First-principles data

- AlRu (Pm-3m), random distribution of F on the Ru sublattice, 2.8 per 100 lattice sites, or 6% of the Ru sites: GGA-PBEsol (remark: many defects may have changed form on relaxing) typical nearest-neighbour F–F separation 5.27 Å, typical shortest F–Ru distance for each F atom 2.48 Å, typical shortest F–Al distance for each F atom 1.98 Å, typical nearest-neighbour Ru–Ru separation 2.95 Å, typical shortest Ru–Al distance for each Ru atom 2.55 Å, typical nearest-neighbour Al–Al separation 2.93 Å